{"compound": "Ca₆Te₅Se", "space_group": "C2/m", "method": "r2SCAN+rVV10", "hydrostatic pressure coefficient of the energy gap [meV/GPa]": -64.7, "calculated band-gap deformation potential dE_g/d ln V [eV]": 2.80, "calculated slope of the minimum direct gap vs. ln(V/V_0) [eV]": 1.38, "bulk modulus under hydrostatic loading [GPa]": 43.2}
{"compound": "C₈H₆BrCl₃O", "space_group": "P-1", "method": "r2SCAN+rVV10", "hydrostatic pressure coefficient of the energy gap [meV/GPa]": -82.9, "calculated band-gap deformation potential dE_g/d ln V [eV]": 0.91, "calculated slope of the minimum direct gap vs. ln(V/V_0) [eV]": 0.83, "bulk modulus under hydrostatic loading [GPa]": 11.0}